Relaxed structures from a DFT study of interstitial B at the C core of the basal 30° Shockley partial in SiC (P63mc)

They can include metastable forms and reference structures, such as a clean host or a free molecule. Learned potentials proposed many of the starting structures, and made any amorphous part.

The defect in the dipole's cell (BC448Si448, charge +1), relaxed in r2SCAN:
897
Lattice="19.1785 -20.1684 -0.681 18.2296 20.1684 0.7312 0 0 12.3107" pbc="T T T"
Si 20.821 -2.2 0.132
C 15.392 -0.332 0.082
C 17.267 -17.957 0.191
Si 20.83 -17.332 0.195
C 20.885 -15.442 0.249
C 20.898 -5.354 0.241
Si 19.108 -4.73 0.228
C 19.054 -2.834 0.157
C 24.433 -2.8 0.184
Si 15.495 -2.222 0.19
Si 26.209 -2.137 0.196
Si 11.94 0.306 0.152
C 15.55 -15.435 0.285
Si 19.11 -14.809 0.259
C 19.14 -12.914 0.29
C 24.499 -12.924 0.314
Si 15.584 -12.289 0.324
Si 20.923 -12.289 0.291
C 15.592 -10.403 0.323
C 20.932 -10.398 0.302
Si 17.369 -9.773 0.301
Si 22.713 -9.762 0.323
C 17.362 -7.879 0.283
C 22.706 -7.861 0.317
Si 15.584 -7.263 0.298
Si 20.92 -7.244 0.283
C 15.562 -5.375 0.27
Si 13.784 -4.76 0.311
Si 24.474 -4.696 0.278
C 13.737 -2.862 0.27
C 10.241 -0.498 0.288
C 13.805 -12.903 0.363
C 10.257 -10.389 0.426
C 26.287 -10.404 0.384
Si 12.037 -9.776 0.375
C 12.033 -7.89 0.356
Si 10.254 -7.285 0.416
Si 26.285 -7.211 0.392
C 10.252 -5.402 0.425
C 26.281 -5.3 0.358
Si 10.246 -2.384 0.45
Si 28.07 -9.767 0.451
C 28.066 -7.856 0.477
Si 8.473 -4.792 0.504
Si 29.894 -4.699 0.543
C 31.672 -5.351 0.596
C 8.478 -2.904 0.556
C 29.939 -2.802 0.603
C 3.22 -2.844 0.664
Si 4.996 -2.221 0.651
Si 31.751 -2.192 0.689
C 5.084 -0.326 0.742
Si 8.594 0.281 0.728
C 31.878 -0.297 0.836
Si 3.323 0.313 0.772
Si 35.416 0.321 0.837
Si 30.141 0.344 0.91
C 3.423 2.202 0.873
Si 7.03 2.804 0.945
C 8.827 2.13 1.007
C 30.201 2.242 1.025
Si 33.736 2.845 0.961
C 7.083 4.692 0.998
Si 5.295 5.344 0.965
Si 7.109 7.863 1.041
Si 28.479 2.971 1.141
Si 10.697 5.299 1.125
Si 32.016 5.374 1.069
C 10.689 7.21 1.124
C 28.49 4.828 1.163
Si 26.71 5.42 1.24
C 26.708 7.299 1.231
Si 12.473 7.855 1.206
Si 28.487 7.904 1.172
C 12.464 9.753 1.216
Si 24.926 10.398 1.227
C 24.928 12.282 1.222
Si 12.471 12.923 1.248
C 24.999 2.253 1.315
C 12.499 4.688 1.26
C 23.183 4.753 1.321
Si 16.081 5.351 1.327
Si 21.406 5.373 1.342
C 16.053 7.246 1.283
C 21.384 7.265 1.309
Si 17.829 7.877 1.304
Si 23.154 7.896 1.284
C 17.818 9.765 1.292
C 23.149 9.777 1.265
Si 14.248 10.39 1.261
Si 19.596 10.399 1.292
C 14.252 12.29 1.282
C 19.602 12.292 1.299
Si 17.826 12.915 1.308
Si 23.156 12.907 1.269
C 17.851 14.804 1.339
C 23.173 14.793 1.299
Si 16.078 15.438 1.338
Si 21.407 15.431 1.336
Si 25.075 0.352 1.436
C 14.346 2.188 1.425
C 19.708 2.215 1.427
Si 12.533 2.802 1.368
Si 17.923 2.838 1.426
Si 23.225 2.865 1.371
C 17.867 4.726 1.357
C 16.13 17.333 1.4
Si 17.918 17.963 1.417
C 23.344 -0.297 1.525
Si 19.812 0.32 1.532
C 17.999 19.859 1.495
C 18.061 -0.322 1.571
Si 14.497 0.298 1.619
C 19.928 -17.959 1.72
Si 18.162 -17.329 1.738
C 16.396 -2.848 1.728
C 21.732 -2.823 1.693
Si 18.156 -2.211 1.683
Si 23.503 -2.182 1.688
C 12.732 -0.361 1.731
C 18.213 -15.439 1.793
Si 16.444 -14.806 1.823
Si 21.786 -14.812 1.798
C 21.816 -12.915 1.828
Si 18.25 -12.29 1.834
C 18.26 -10.402 1.839
Si 20.039 -9.768 1.838
C 14.699 -7.885 1.846
C 20.031 -7.872 1.824
Si 18.25 -7.255 1.816
C 18.228 -5.366 1.779
C 23.583 -5.335 1.819
Si 16.446 -4.743 1.791
Si 21.784 -4.718 1.774
C 27.206 -2.722 1.816
Si 12.855 -2.25 1.821
C 16.47 -12.913 1.854
Si 12.923 -12.277 1.913
Si 23.603 -12.291 1.851
C 12.928 -10.398 1.905
C 23.609 -10.396 1.869
Si 14.704 -9.776 1.866
Si 25.393 -9.759 1.914
C 25.388 -7.848 1.92
Si 12.92 -7.277 1.884
Si 23.598 -7.23 1.861
C 12.906 -5.392 1.869
Si 27.191 -4.654 1.903
Si 9.364 -9.776 1.973
C 9.362 -7.897 1.96
Si 7.587 -7.281 2.023
Si 28.965 -7.224 2.034
C 7.594 -5.402 2.048
Si 11.131 -4.79 1.962
C 11.103 -2.881 1.994
C 28.975 -5.318 2.051
Si 5.831 -4.754 2.108
Si 7.64 -2.259 2.139
Si 29.051 -2.16 2.144
Si 32.579 -4.722 2.159
C 5.864 -2.859 2.169
C 32.63 -2.826 2.227
Si 2.343 -2.209 2.215
Si 34.428 -2.201 2.266
C 7.757 -0.364 2.25
C 2.419 -0.313 2.289
Si 0.662 0.319 2.314
Si 5.984 0.295 2.3
Si 27.635 0.55 2.347
C 34.517 -0.306 2.364
Si 32.759 0.329 2.401
C 6.111 2.181 2.45
Si 4.331 2.826 2.433
C 29.273 -0.294 2.454
C 32.843 2.219 2.495
C 4.389 4.717 2.488
Si 9.779 2.736 2.633
Si 31.09 2.861 2.566
C 9.79 4.647 2.629
C 31.124 4.75 2.614
Si 7.997 5.314 2.562
C 8.007 7.222 2.585
C 27.619 2.369 2.705
Si 29.369 5.418 2.694
C 29.376 7.296 2.703
Si 9.791 7.851 2.653
C 9.787 9.755 2.679
Si 11.569 10.393 2.745
Si 25.852 2.918 2.824
C 25.827 4.791 2.797
Si 13.4 5.335 2.802
Si 24.055 5.397 2.844
C 13.376 7.232 2.76
C 18.721 7.255 2.849
C 24.043 7.282 2.82
Si 15.156 7.868 2.81
Si 20.494 7.884 2.845
Si 25.817 7.903 2.777
C 15.144 9.759 2.806
C 20.486 9.771 2.829
C 25.815 9.778 2.758
Si 16.925 10.395 2.828
Si 22.261 10.402 2.809
C 11.569 12.3 2.772
C 16.931 12.291 2.842
C 22.267 12.291 2.81
Si 15.151 12.915 2.83
Si 20.493 12.914 2.838
C 11.607 2.132 2.895
C 22.358 2.23 2.929
C 15.194 4.715 2.868
C 20.528 4.736 2.892
Si 18.748 5.362 2.889
C 15.176 14.807 2.862
C 20.515 14.802 2.869
Si 18.746 15.435 2.887
C 18.792 17.33 2.944
C 26.055 -0.247 2.99
Si 22.45 0.335 3.045
C 17.044 2.206 2.975
Si 15.248 2.828 2.952
Si 20.581 2.848 2.951
C 15.43 -0.337 3.141
C 20.703 -0.312 3.09
Si 17.17 0.311 3.093
C 19.054 -2.835 3.236
Si 20.819 -2.199 3.211
C 17.266 -17.957 3.268
Si 20.827 -17.331 3.272
C 20.884 -15.441 3.327
Si 19.109 -14.808 3.337
C 15.571 -5.381 3.346
C 20.898 -5.354 3.32
Si 19.109 -4.731 3.306
C 13.762 -2.876 3.338
C 24.449 -2.787 3.261
Si 15.51 -2.227 3.261
Si 26.237 -2.118 3.28
Si 11.803 0.253 3.299
C 15.551 -15.434 3.362
C 13.805 -12.904 3.441
C 19.139 -12.913 3.368
C 24.498 -12.923 3.392
Si 15.584 -12.29 3.4
Si 20.923 -12.289 3.369
C 15.593 -10.406 3.399
C 20.932 -10.398 3.38
Si 17.37 -9.774 3.379
Si 22.713 -9.763 3.401
C 12.034 -7.897 3.433
C 17.365 -7.881 3.36
C 22.706 -7.863 3.395
Si 15.588 -7.267 3.376
Si 20.92 -7.245 3.361
C 26.283 -5.3 3.434
Si 13.795 -4.769 3.386
Si 24.48 -4.69 3.355
C 10.256 -10.39 3.504
C 26.287 -10.403 3.462
Si 12.037 -9.78 3.451
Si 28.07 -9.767 3.528
Si 10.252 -7.299 3.488
Si 26.285 -7.211 3.468
C 10.247 -5.428 3.497
C 28.067 -7.856 3.554
Si 8.475 -4.798 3.587
Si 29.893 -4.7 3.626
C 8.475 -2.92 3.65
Si 10.232 -2.328 3.608
C 31.671 -5.351 3.675
C 3.212 -2.845 3.739
C 29.935 -2.804 3.693
Si 4.985 -2.222 3.724
Si 31.746 -2.187 3.774
C 5.057 -0.327 3.803
Si 3.309 0.314 3.839
C 31.858 -0.294 3.933
Si 8.583 0.264 3.86
Si 35.417 0.321 3.914
Si 30.101 0.352 4.005
C 3.418 2.203 3.95
Si 7.027 2.807 4.027
Si 33.736 2.846 4.038
Si 5.294 5.346 4.043
C 10.217 -0.51 4.149
C 8.807 2.138 4.092
C 30.204 2.24 4.109
C 7.079 4.696 4.077
Si 32.017 5.374 4.146
Si 7.109 7.863 4.119
Si 28.474 2.927 4.228
C 28.485 4.803 4.244
Si 10.701 5.301 4.199
C 10.691 7.212 4.201
Si 28.486 7.904 4.25
C 12.505 4.688 4.329
Si 26.712 5.414 4.318
C 26.709 7.295 4.309
Si 12.474 7.856 4.283
C 12.464 9.754 4.293
C 23.149 9.777 4.342
Si 14.249 10.391 4.339
Si 24.925 10.397 4.304
C 24.927 12.281 4.3
Si 12.471 12.923 4.326
Si 23.155 12.906 4.345
C 24.998 2.262 4.389
Si 12.544 2.799 4.424
Si 23.226 2.866 4.446
C 17.867 4.726 4.436
C 23.182 4.754 4.399
Si 16.081 5.351 4.405
Si 21.406 5.373 4.419
C 16.053 7.246 4.361
C 21.383 7.265 4.386
Si 17.829 7.877 4.382
Si 23.153 7.896 4.361
C 17.818 9.765 4.37
Si 19.596 10.398 4.37
C 14.252 12.291 4.359
C 19.602 12.292 4.377
Si 17.826 12.914 4.386
C 17.851 14.804 4.417
C 23.17 14.791 4.375
Si 16.078 15.438 4.416
Si 21.404 15.429 4.413
Si 25.114 0.37 4.497
C 14.362 2.19 4.493
C 19.709 2.215 4.506
Si 17.923 2.838 4.504
C 16.13 17.333 4.476
Si 17.917 17.963 4.494
C 23.364 -0.289 4.586
Si 19.809 0.32 4.614
C 17.998 19.859 4.571
C 12.857 -0.372 4.742
C 18.058 -0.321 4.655
Si 14.551 0.297 4.66
C 19.926 -17.959 4.798
Si 18.161 -17.329 4.817
C 16.397 -2.847 4.81
C 21.735 -2.82 4.769
Si 18.156 -2.211 4.764
Si 23.508 -2.174 4.761
C 18.212 -15.439 4.871
Si 16.443 -14.806 4.902
Si 21.784 -14.809 4.876
C 16.469 -12.913 4.932
C 21.815 -12.913 4.906
Si 18.25 -12.29 4.912
Si 23.604 -12.292 4.929
C 18.26 -10.402 4.917
C 23.609 -10.396 4.947
Si 14.709 -9.781 4.944
Si 20.039 -9.769 4.916
C 14.708 -7.897 4.924
C 20.032 -7.873 4.902
Si 18.25 -7.255 4.894
Si 23.598 -7.23 4.937
C 12.932 -5.425 4.943
C 18.228 -5.366 4.857
C 23.584 -5.335 4.893
Si 16.447 -4.743 4.87
Si 21.786 -4.717 4.851
C 27.197 -2.731 4.897
Si 12.884 -2.269 4.878
Si 12.924 -12.277 4.99
C 12.929 -10.399 4.983
Si 25.393 -9.759 4.991
C 9.362 -7.898 5.04
C 25.388 -7.847 4.997
Si 12.933 -7.295 4.96
Si 11.159 -4.849 5.017
Si 27.188 -4.658 4.982
C 11.174 -3.016 5.02
Si 9.364 -9.777 5.053
Si 7.586 -7.283 5.101
Si 28.965 -7.225 5.112
C 7.588 -5.407 5.126
C 28.973 -5.322 5.129
Si 5.824 -4.759 5.183
Si 32.581 -4.724 5.236
C 5.838 -2.87 5.243
Si 7.595 -2.254 5.201
Si 29.022 -2.148 5.223
C 32.635 -2.829 5.303
Si 2.341 -2.209 5.293
Si 34.431 -2.201 5.343
C 7.604 -0.36 5.302
C 2.418 -0.314 5.369
C 34.525 -0.307 5.44
Si 0.66 0.319 5.393
Si 5.913 0.303 5.37
C 29.161 -0.263 5.516
Si 32.771 0.33 5.471
C 6.094 2.187 5.527
Si 4.324 2.834 5.511
C 32.847 2.221 5.573
Si 31.095 2.863 5.64
C 4.385 4.721 5.566
Si 8.001 5.313 5.637
Si 9.8 2.742 5.688
C 9.797 4.652 5.703
C 31.125 4.752 5.691
C 8.008 7.222 5.663
Si 9.792 7.852 5.73
C 27.591 2.373 5.778
Si 29.371 5.42 5.763
C 13.375 7.231 5.838
C 29.376 7.297 5.777
C 9.787 9.755 5.757
C 25.814 9.778 5.835
Si 11.569 10.394 5.823
C 11.569 12.3 5.85
C 10.246 -0.519 5.909
Si 25.837 2.929 5.899
C 15.193 4.714 5.946
C 25.821 4.798 5.877
Si 13.398 5.332 5.878
Si 24.051 5.4 5.922
C 18.721 7.255 5.927
C 24.041 7.284 5.898
Si 15.155 7.867 5.888
Si 20.494 7.884 5.923
Si 25.817 7.902 5.853
C 15.144 9.759 5.884
C 20.485 9.77 5.907
Si 16.925 10.394 5.906
Si 22.261 10.401 5.887
C 16.931 12.29 5.92
C 22.267 12.291 5.888
Si 15.152 12.915 5.908
Si 20.493 12.914 5.916
C 15.178 14.806 5.939
C 20.514 14.801 5.947
C 25.948 -0.285 6.046
C 11.642 2.154 5.952
C 22.362 2.23 6.007
Si 15.246 2.826 6.026
Si 20.582 2.848 6.03
C 20.529 4.736 5.97
Si 18.749 5.362 5.967
Si 18.745 15.435 5.965
C 18.791 17.33 6.023
Si 22.461 0.335 6.115
Si 27.59 0.554 6.141
C 17.042 2.206 6.055
C 15.418 -0.334 6.23
C 20.711 -0.311 6.167
Si 11.879 0.266 6.18
Si 17.163 0.312 6.181
C 17.266 -17.957 6.347
C 19.056 -2.834 6.315
C 24.432 -2.8 6.34
Si 15.508 -2.223 6.342
Si 20.823 -2.2 6.289
Si 20.825 -17.33 6.35
C 15.55 -15.434 6.441
C 20.883 -15.441 6.404
Si 19.109 -14.808 6.415
C 19.139 -12.913 6.446
Si 20.923 -12.289 6.447
C 17.365 -7.881 6.439
Si 20.92 -7.245 6.439
C 15.57 -5.38 6.425
C 20.899 -5.354 6.397
Si 19.11 -4.73 6.384
Si 24.474 -4.696 6.433
C 13.758 -2.872 6.42
Si 26.209 -2.137 6.352
C 13.805 -12.904 6.52
C 24.5 -12.926 6.469
Si 15.584 -12.29 6.48
C 15.593 -10.405 6.48
C 20.932 -10.398 6.458
C 26.287 -10.404 6.539
Si 12.037 -9.779 6.53
Si 17.37 -9.774 6.457
Si 22.713 -9.762 6.479
C 12.034 -7.896 6.511
C 22.707 -7.861 6.473
Si 15.587 -7.266 6.453
Si 26.285 -7.211 6.547
C 26.281 -5.3 6.514
Si 13.793 -4.766 6.461
Si 10.252 -2.329 6.481
C 10.256 -10.391 6.583
Si 28.07 -9.767 6.606
C 28.066 -7.856 6.632
Si 10.252 -7.297 6.569
C 10.248 -5.426 6.57
Si 8.478 -4.791 6.65
Si 29.894 -4.699 6.698
C 8.487 -2.908 6.691
Si 8.653 0.247 6.742
C 31.672 -5.351 6.752
C 3.209 -2.847 6.819
C 29.939 -2.802 6.759
Si 4.981 -2.224 6.801
Si 31.752 -2.192 6.845
C 5.041 -0.329 6.892
Si 3.3 0.314 6.926
C 31.879 -0.297 6.992
Si 35.415 0.321 6.994
C 3.416 2.204 7.028
Si 30.141 0.344 7.065
C 8.846 2.11 7.146
Si 7.042 2.79 7.093
Si 33.736 2.845 7.117
Si 5.299 5.34 7.119
C 30.201 2.242 7.18
C 7.088 4.684 7.151
Si 32.015 5.374 7.225
Si 7.11 7.862 7.195
Si 28.479 2.971 7.297
C 28.49 4.828 7.318
Si 10.7 5.302 7.275
C 10.69 7.213 7.279
Si 28.487 7.902 7.328
C 12.502 4.689 7.41
Si 26.71 5.42 7.396
C 16.052 7.246 7.439
C 26.708 7.298 7.387
Si 12.473 7.855 7.361
Si 23.153 7.896 7.439
C 12.465 9.753 7.371
C 17.817 9.765 7.448
C 23.148 9.776 7.421
Si 14.249 10.39 7.417
Si 19.596 10.398 7.447
Si 24.925 10.397 7.383
C 14.252 12.29 7.437
C 24.927 12.28 7.378
Si 12.472 12.923 7.403
Si 23.155 12.905 7.424
C 24.999 2.253 7.471
Si 12.54 2.801 7.494
Si 23.225 2.865 7.527
C 17.866 4.726 7.514
C 23.182 4.753 7.477
Si 16.08 5.351 7.483
Si 21.405 5.373 7.498
C 21.384 7.265 7.465
Si 17.829 7.877 7.459
C 19.602 12.292 7.455
Si 17.826 12.914 7.464
C 17.85 14.804 7.495
C 23.169 14.789 7.454
Si 16.078 15.438 7.494
Si 21.403 15.428 7.491
Si 25.075 0.352 7.592
C 14.351 2.19 7.571
C 19.708 2.215 7.583
Si 17.922 2.838 7.582
C 16.129 17.333 7.556
Si 17.916 17.963 7.573
C 18.06 -0.322 7.732
C 23.344 -0.297 7.682
Si 14.489 0.3 7.731
Si 19.811 0.321 7.691
C 17.997 19.859 7.652
Si 18.155 -2.211 7.842
Si 23.503 -2.182 7.844
C 12.722 -0.358 7.794
C 19.927 -17.959 7.876
Si 18.161 -17.328 7.895
C 18.213 -15.439 7.949
C 18.227 -5.365 7.935
Si 16.446 -4.742 7.947
Si 21.784 -4.718 7.93
C 16.396 -2.847 7.888
C 21.732 -2.823 7.85
Si 12.853 -2.246 7.941
Si 16.444 -14.806 7.979
Si 21.787 -14.812 7.952
C 16.47 -12.913 8.01
C 21.817 -12.915 7.983
Si 18.25 -12.29 7.99
Si 23.604 -12.292 8.005
C 18.26 -10.402 7.995
C 23.609 -10.396 8.024
Si 14.704 -9.775 8.022
Si 20.039 -9.768 7.993
C 14.699 -7.885 8.001
C 20.031 -7.872 7.98
Si 12.92 -7.277 8.036
Si 18.25 -7.254 7.971
Si 23.598 -7.23 8.016
C 12.906 -5.391 8.018
C 23.583 -5.335 7.974
C 27.207 -2.722 7.971
Si 12.923 -12.277 8.069
C 12.928 -10.398 8.062
Si 9.364 -9.776 8.131
Si 25.393 -9.759 8.069
C 9.362 -7.896 8.118
C 25.388 -7.848 8.075
Si 11.131 -4.79 8.079
Si 27.191 -4.654 8.059
C 11.101 -2.88 8.061
Si 7.587 -7.28 8.176
Si 28.965 -7.224 8.189
C 7.594 -5.401 8.198
C 28.975 -5.319 8.206
Si 5.829 -4.755 8.258
Si 32.579 -4.722 8.315
C 5.861 -2.861 8.314
Si 7.634 -2.262 8.256
Si 29.051 -2.16 8.299
C 7.737 -0.366 8.308
C 32.63 -2.826 8.383
Si 2.341 -2.209 8.372
Si 34.428 -2.201 8.422
Si 5.97 0.293 8.412
C 2.415 -0.314 8.452
C 34.517 -0.306 8.521
Si 0.66 0.319 8.473
Si 27.636 0.55 8.502
C 29.273 -0.294 8.61
Si 32.759 0.329 8.557
C 6.112 2.177 8.598
Si 4.331 2.826 8.584
C 4.39 4.716 8.642
C 32.843 2.219 8.651
Si 31.09 2.861 8.721
Si 7.999 5.313 8.712
C 8.007 7.221 8.74
Si 9.788 2.738 8.761
C 9.794 4.647 8.779
C 31.124 4.75 8.77
Si 29.369 5.418 8.85
Si 9.792 7.851 8.808
C 9.787 9.754 8.835
C 27.62 2.369 8.86
C 13.375 7.23 8.916
C 29.376 7.296 8.859
Si 25.817 7.903 8.932
C 25.815 9.778 8.914
Si 11.569 10.393 8.901
C 11.569 12.299 8.927
C 11.625 2.153 9.035
Si 25.852 2.918 8.98
C 15.191 4.713 9.023
C 20.528 4.736 9.049
C 25.827 4.792 8.953
Si 13.398 5.332 8.955
Si 18.747 5.361 9.045
Si 24.055 5.397 9
C 18.721 7.255 9.005
C 24.043 7.283 8.976
Si 15.155 7.867 8.966
Si 20.494 7.884 9.001
C 15.143 9.758 8.962
C 20.485 9.77 8.985
Si 16.925 10.394 8.984
Si 22.261 10.401 8.965
C 16.931 12.291 8.998
C 22.266 12.291 8.967
Si 15.151 12.915 8.986
Si 20.493 12.914 8.995
C 15.177 14.807 9.017
C 20.514 14.801 9.026
Si 18.745 15.435 9.043
C 26.055 -0.247 9.145
C 17.038 2.205 9.131
C 22.357 2.23 9.085
Si 15.244 2.825 9.104
Si 20.579 2.848 9.108
C 18.792 17.329 9.102
C 20.701 -0.312 9.248
Si 17.151 0.311 9.248
Si 22.449 0.335 9.201
C 15.394 -0.334 9.291
Si 11.867 0.292 9.307
C 17.267 -17.957 9.424
Si 20.83 -17.332 9.427
C 19.052 -2.834 9.394
C 24.449 -2.788 9.416
Si 15.495 -2.223 9.413
Si 20.818 -2.2 9.368
Si 26.237 -2.118 9.435
C 15.551 -15.434 9.518
C 20.885 -15.442 9.482
Si 19.11 -14.809 9.492
C 19.14 -12.914 9.523
C 24.498 -12.923 9.547
Si 20.924 -12.289 9.524
C 20.932 -10.398 9.535
Si 17.369 -9.773 9.534
C 17.362 -7.879 9.516
Si 15.584 -7.263 9.53
Si 20.919 -7.245 9.517
C 15.563 -5.375 9.501
C 20.897 -5.354 9.476
Si 13.785 -4.76 9.537
Si 19.108 -4.73 9.463
Si 24.48 -4.69 9.51
C 13.738 -2.863 9.486
C 13.806 -12.903 9.597
Si 15.584 -12.289 9.557
C 15.592 -10.403 9.556
C 26.288 -10.404 9.617
Si 12.037 -9.775 9.607
Si 22.713 -9.763 9.556
C 12.033 -7.89 9.588
C 22.706 -7.862 9.55
Si 10.254 -7.286 9.641
Si 26.285 -7.211 9.624
C 10.25 -5.403 9.644
C 26.283 -5.3 9.589
Si 10.231 -2.387 9.636
C 10.256 -10.388 9.661
Si 28.07 -9.767 9.683
C 28.067 -7.856 9.709
Si 8.47 -4.795 9.732
C 10.221 -0.485 9.747
C 31.671 -5.351 9.83
Si 29.893 -4.7 9.781
C 8.471 -2.91 9.782
C 29.935 -2.804 9.849
C 3.219 -2.844 9.894
Si 4.995 -2.222 9.875
Si 31.746 -2.187 9.93
Si 8.521 0.302 9.878
C 5.083 -0.327 9.952
Si 3.322 0.313 9.994
C 31.858 -0.294 10.088
Si 35.418 0.321 10.071
C 3.424 2.202 10.104
Si 30.1 0.352 10.16
C 8.814 2.137 10.223
Si 7.025 2.812 10.173
Si 33.736 2.846 10.194
C 7.081 4.696 10.229
Si 5.294 5.346 10.197
C 30.204 2.24 10.264
Si 32.017 5.374 10.302
Si 7.109 7.862 10.273
Si 28.474 2.928 10.384
C 28.485 4.803 10.4
Si 10.699 5.298 10.353
C 10.689 7.209 10.357
Si 12.473 7.854 10.439
Si 28.487 7.906 10.406
C 12.464 9.752 10.449
C 24.998 2.262 10.544
C 12.501 4.687 10.488
Si 26.712 5.415 10.474
C 16.052 7.245 10.517
C 21.384 7.265 10.542
C 26.709 7.296 10.464
Si 17.828 7.876 10.537
Si 23.154 7.897 10.516
C 17.817 9.765 10.525
C 23.149 9.777 10.498
Si 14.248 10.39 10.494
Si 19.596 10.398 10.525
Si 24.926 10.399 10.46
C 14.252 12.29 10.515
C 19.602 12.292 10.533
C 24.929 12.283 10.455
Si 12.471 12.923 10.481
Si 17.826 12.914 10.541
Si 23.156 12.907 10.501
C 23.173 14.793 10.53
Si 12.542 2.801 10.582
Si 23.226 2.866 10.601
C 17.865 4.725 10.592
C 23.182 4.754 10.554
Si 16.078 5.349 10.561
Si 21.406 5.374 10.574
C 17.851 14.804 10.573
Si 16.079 15.438 10.572
Si 21.406 15.43 10.568
C 16.13 17.333 10.633
C 23.364 -0.289 10.741
Si 25.114 0.37 10.652
C 14.354 2.189 10.651
C 19.705 2.215 10.662
Si 17.919 2.836 10.66
Si 17.918 17.963 10.651
C 17.999 19.858 10.731
C 18.043 -0.321 10.809
Si 14.519 0.298 10.821
Si 19.801 0.32 10.769
C 21.736 -2.82 10.924
Si 18.147 -2.21 10.919
Si 23.508 -2.174 10.916
C 12.782 -0.353 10.899
C 19.93 -17.96 10.953
Si 18.163 -17.33 10.972
C 18.214 -15.44 11.026
Si 21.786 -14.811 11.031
Si 18.247 -7.254 11.049
C 18.223 -5.364 11.013
C 23.584 -5.335 11.048
Si 16.44 -4.74 11.025
Si 21.786 -4.717 11.006
C 16.383 -2.843 10.965
Si 12.867 -2.256 11.032
Si 16.444 -14.806 11.057
C 16.47 -12.912 11.087
C 21.816 -12.914 11.061
Si 12.924 -12.275 11.146
Si 18.25 -12.29 11.067
Si 23.603 -12.291 11.084
C 12.928 -10.395 11.139
C 18.259 -10.402 11.072
C 23.609 -10.396 11.102
Si 14.706 -9.776 11.099
Si 20.038 -9.768 11.071
Si 25.393 -9.759 11.146
C 14.702 -7.888 11.079
C 20.03 -7.872 11.057
Si 12.926 -7.281 11.115
Si 23.598 -7.23 11.092
C 12.917 -5.402 11.098
Si 27.189 -4.658 11.137
C 27.198 -2.732 11.052
Si 9.366 -9.771 11.208
C 9.366 -7.886 11.195
C 25.388 -7.848 11.152
Si 11.144 -4.817 11.174
C 11.126 -2.946 11.175
B 10.239 -0.504 11.172
Si 7.587 -7.279 11.256
Si 28.965 -7.225 11.267
C 7.593 -5.399 11.28
C 28.973 -5.322 11.285
Si 5.828 -4.756 11.338
Si 32.581 -4.724 11.391
C 5.855 -2.863 11.398
Si 7.615 -2.254 11.355
Si 2.349 -2.209 11.449
Si 29.022 -2.148 11.378
C 32.635 -2.829 11.458
Si 34.43 -2.201 11.498
C 2.434 -0.314 11.526
C 7.688 -0.346 11.451
Si 0.669 0.318 11.549
Si 5.95 0.302 11.517
C 34.524 -0.307 11.596
Si 32.771 0.33 11.626
C 29.161 -0.263 11.671
C 6.105 2.187 11.679
C 32.846 2.221 11.728
Si 4.328 2.831 11.664
C 4.387 4.719 11.721
Si 31.094 2.863 11.795
C 31.125 4.752 11.846
Si 7.997 5.314 11.792
C 8.007 7.221 11.818
C 27.59 2.373 11.933
Si 9.787 2.741 11.854
C 9.793 4.646 11.858
Si 29.371 5.42 11.918
C 29.377 7.298 11.933
Si 9.792 7.851 11.886
C 9.787 9.754 11.912
C 25.822 4.799 12.032
Si 13.396 5.33 12.036
C 13.374 7.229 11.994
Si 15.155 7.867 12.044
Si 25.818 7.904 12.009
C 15.143 9.758 12.039
C 25.816 9.781 11.991
Si 11.569 10.393 11.978
Si 22.262 10.402 12.042
C 11.569 12.299 12.005
C 22.268 12.292 12.044
C 11.635 2.154 12.125
Si 25.837 2.929 12.054
C 15.19 4.712 12.103
C 20.529 4.736 12.125
Si 18.748 5.361 12.122
Si 24.052 5.401 12.077
C 18.722 7.255 12.082
C 24.042 7.286 12.053
Si 20.495 7.885 12.079
C 20.486 9.771 12.062
Si 16.925 10.394 12.062
C 16.931 12.29 12.075
Si 15.151 12.915 12.063
Si 20.494 12.914 12.072
C 15.177 14.806 12.095
C 20.517 14.803 12.103
Si 18.747 15.436 12.121
C 25.948 -0.285 12.201
C 17.036 2.205 12.212
C 22.361 2.23 12.162
Si 15.241 2.825 12.187
Si 20.581 2.847 12.184
C 18.796 17.331 12.179
C 20.71 -0.312 12.319
Si 17.149 0.311 12.337
Si 22.46 0.335 12.268
Si 27.59 0.554 12.296
